Simulation summary

In experiments on ZnGeAs2 (I-42d), the formation enthalpy is -73.2 kJ/mol. At the PBE+rVV10L level, chalcopyrite ZnGeAs2 shows a heat of formation of -0.13 eV per atom.

According to SevenNet-0 (machine-learned potential), PbB2GeO6 (space group R-3) (-3% biaxial strain in the (0001) plane) has a strain energy per atom of 14.26 meV/atom and an average in-plane stress (tensile positive) of -6.607 GPa.